Q: What does PET-OMAD-S (machine-learned potential) give for CaZnSe2 (space group Cmmm)?
A: The cell volume per atom is 29 Å^3/atom.

Task: estimate the PET-OMat-S (machine-learned potential) result for EuHg3 (space group P63/mmc) (remark: not the ground state).
Answer: cell volume per atom 27 Å^3/atom

Q: What does PBEsol+D3 give for AsSeCl (space group P3m1)?
A: The cell volume per atom is 23 Å^3/atom.

Task: estimate the PBEsol result for Gd2Ni8SiGe (space group Immm).
Answer: cell volume per atom 13 Å^3/atom